- Sn5SiN8 [Pm]: r²SCAN (remark: doubtful: the cell and its end members may not have kept one structure) alloy formation enthalpy from the P63/m parent compounds Si₃N₄ and Sn₃N₄ 78.04 meV/atom